Computed values

| formula | symmetry | observed | functional | remark | calculated bandgap [eV] |
|---|---|---|---|---|---|
| MgHg3Te4 | P-43m, No. 215 | - | HSE06 | - | 0.70 |
| Cd2Ge2AsP3 | C2, No. 5 | - | DD-r2SCANH with spin-orbit coupling | - | 1.43 |
| Au8GeS6 | Pna21, No. 33 | - | TASK | - | 1.57 |
| InPF6 | R-3, No. 148 | - | DD-RSH-CAM with spin-orbit coupling | - | 7.60 |
| melilite-type Sr2ZnGe2OS6 | - | band gap 3.73 eV (tetragonal) | DD-r2SCANH with spin-orbit coupling | - | 4.38 |
| Ga2SiSe | I-42d, No. 122 | - | QSGW | - | 2.10 |
| BaPbHf2O6 | R3, No. 146 | - | HSE06 | - | 4.99 |
| Ni3Sn-type LaAl3 | P63/mmc, No. 194 | - | r2SCAN | - | 0.00 |
| GdVO4 | I41/amd | - | r2SCAN+U | - | 3.41 |
| BaAgSeF | P4/nmm, No. 129 | - | HSE06 | - | 2.27 |
| NaMgBO3 | C2/c, No. 15 | - | HSE06 | - | 5.66 |
| PrAsO4 | I41/a, No. 88 | - | HSE06 | 4f levels left out | 6.22 |
| In2Se5 | C2/m, No. 12 | - | HSE06 with spin-orbit coupling | - | 1.51 |
| Bi2NiO6 | P42/mnm | - | r2SCANh | - | 0.47 |
| Dy3Co2Ge4 | C2/m, No. 12 | - | r2SCAN | 4f levels left out | 0.00 |
| defect chalcopyrite HgAl2Te4 | - | - | HSE06 | - | 1.92 |